First-principles data

- Cs₂NaRhF₆ (Fm3̄m): PBEsol theoretical band-gap energy 1.8 eV